Task: estimate the SevenNet-l3i5 (machine-learned potential) result for rhombohedral ordered Ga0.8Al0.2P0.4As0.6 (space group R3m) (under biaxial strain of -3% in the (0001) plane).
Answer: atomic volume 21.4 Å3/atom

Task: estimate the PET-OMAD-S (machine-learned potential) result for cubic GaTaO4 (gallium tantalate) (space group F-43m).
Answer: atomic volume 25.1 Å3/atom